bare TiN(100) surface, O atom (in C8H10O2Ru; bonded to C, and to Ti of the surface; O-C 1.19 Å, O-surface Ti 2.24 Å) of the adsorbed product of the step Ru(dmbd)(CO)3 → Ru(dmbd)(CO)2* + CO* (dmbd = 2,3-dimethylbutadiene), surface concentration Γ = 0.86 nm⁻² by r2SCAN ΔSCF on r2SCAN+rVV10 geometries (remark: its lab check passed, but had no case like this; the product may have lower forms) -> O 1s core-level binding energy relative to EF (calibrated against one experimental peak) 532.99 eV